## palladium monotelluride (PdTe) in R3̄m, No. 166, Se_Te defect, 1 out of 14
SOGGA results
remark: doubtful: it includes the strain energy of another functional's geometry
substitution energy: 0.17 eV

## Fe₅Ni(010) in C2/m, No. 12, thickness t = 3.6 Å
MACE-MPA-0 (machine-learned potential) results
remark: not the ground state
surface energy: 2.25 J/m²

## Ga3P2As in P63mc, neutral P vacancy (site 1 of 2), 36-atom cell, from the pure elements
HSE06 results
remark: doubtful: it includes the strain energy of another functional's geometry
defect formation energy: 3.95 eV

## Ca₂Ir₂Ni(100) in Immm, No. 71, thickness t = 4.3 Å
LDA results
remark: doubtful: the average over energy may be far from the value at the Fermi level itself, and can even change the other way
density of states within about 0.2 eV of the Fermi level: 1.128 states/eV per atom

## beryllium hydride (BeH₂) in I4̄2d, No. 122, (110)-oriented surface, thickness t = 11.1 Å
LDA results
ionization potential: 7.40 eV

## Co₂PdNi₂(101̄1) in R3̄m, No. 166, thickness t = 4.4 Å
PBEsol results
net moment: 1.07 μB per atom

## Mg₂MnSe₃(100) in Imm2, No. 44, thickness t = 8.4 Å
r2SCAN results
remark: not the ground state
surface energy: 0.52 J/m²

## ScNiCu in I4mm, No. 107, Pt_Cu defect, 1 out of 9
SG4 results
substitution energy: -1.14 eV

## WTi₃O₈ in C2, No. 5, N_O defect (site 3 of 3), 1 out of 24
r2SCAN results
lattice constant a: 5.427 Å
lattice constant b: 9.600 Å
lattice constant c: 5.432 Å
mean distance from the doped site to its 3 nearest neighbours: 1.891 Å
change in volume per atom: -0.023 %

## BaRh₂Zn in R3̄m, No. 166, Ag_Rh defect, doped with 25% silver
TM results
density of states within about 0.4 eV of the Fermi level: 0.616 states/eV per atom

## Nb₂MoWB₂ in Pm, No. 6
vdW-DF-cx results
remark: doubtful: it includes the strain energy of another functional's geometry
energy of mixing from NbMoB and NbWB in the Cmcm structure: -2.296 meV/atom

## Hf3N4 in R-3m, (11-20) surface, 8.5 Å film
HSE06 results
surface energy: 2.33 J/m²

## CsKPt2O4 in Amm2, (010) surface, 10.2 Å film
HSE06 results
work function: 3.72 eV

## Ca₂Au₃InAl₄ in P4̄m2, No. 115, neutral In_Au defect (4-fold site), calculated in a cell of 30 atoms
HSE06 results
density of states within about 0.4 eV of the Fermi level: 0.344 states/eV per atom

## YGe in C2/c, No. 15, neutral Ge_Y defect, calculated in a cell of 32 atoms
PBEsol results
density of states within about 0.4 eV of the Fermi level: 0.577 states/eV per atom

## AuAgIn in P3m1, No. 156, Zn_In defect (site 4 of 4), 1 out of 16
r2SCAN results
lattice constant a: 3.167 Å
lattice constant c: 26.86 Å
mean distance from the doped site to its 12 nearest neighbours: 2.962 Å
change in volume per atom: -1.080 %

## ZrIrPdAl(110) in F4̄3m, No. 216, thickness t = 6.7 Å
HSE06 results
calculated band gap: 0.00 eV

## Ti₂WAl(110) in P4/mmm, No. 123, thickness t = 6.8 Å
r2SCAN+rVV10 results
work function: 4.73 eV

## PdZnIn₄(101) in P4/mmm, No. 123, thickness t = 11.1 Å
EV93 results
work function: 3.55 eV

## CoNi, (001) film, t_film ≈ 8 Å, surface ∥ parent {10-11}_hex, Ir replacing the outermost Co
PBEsol results
density of states within about 0.2 eV of the Fermi level: 1.213 states/eV per atom
spin polarisation near the Fermi level: -47.02 %
largest spin moment on one atom: 1.745 μB

## LaO₂ in Amm2, No. 38
TM results
remark: doubtful: it includes the strain energy of another functional's geometry
energy of formation: -2.97 eV per atom

## Li4NpO5 in I4/m, neutral H interstitial, 30-atom cell, from the pure elements
r2SCAN results
remark: doubtful: it includes the strain energy of another functional's geometry
defect formation energy: 0.46 eV

## Ba2ScRuO6 in Fm-3m, neutral Ba interstitial, 30-atom cell
r2SCAN results
remark: not the ground state
largest shift of a host atom: 0.618 Å

## TiNbC in R3̄m, No. 166
r2SCAN results
lattice constant a: 3.113 Å
lattice constant c: 29.41 Å

## TaW₃S₇Se in Pm, No. 6, neutral V_S defect (site 6 of 7), calculated in a cell of 24 atoms
r2SCAN results
density of states within about 0.4 eV of the Fermi level: 0.282 states/eV per atom

## CdIn₄Sb₄S in Cm, No. 8, Te_Sb defect (site 4 of 4), 1 out of 12
TM results
remark: doubtful: it includes the strain energy of another functional's geometry
substitution energy: -0.09 eV

## La₅PSe₄(001) in I4/mmm, No. 139, thickness t = 15.0 Å
r2SCAN+rVV10 results
work function: 2.23 eV

## Cd₇HgSe₇Te in P3m1, No. 156
r2SCAN+rVV10 results
energy of formation: -0.62 eV per atom

## Ta3TiC2Sn2 in P3m1
HSE06 results
density of states within about 0.2 eV of the Fermi level: 0.334 states/eV per atom

## Ti₂Rh(110) in I4/mmm, No. 139, thickness t = 8.6 Å
HISS results
work function: 4.38 eV

## CdHg₂S₃ in Cc, No. 9
HSE06 results
calculated smallest direct gap: 0.919 eV

## Pd₈In₂Bi in Cmmm, No. 65, Cd_In defect, 1 out of 6
rev-vdW-DF2 results
density of states within about 0.4 eV of the Fermi level: 0.538 states/eV per atom